Simulation summary

With SevenNet-l3i5 (machine-learned potential), we obtain for a neutral N interstitial in BN (F-43m) (54-atom cell, B-rich) a formation energy of 9.63 eV.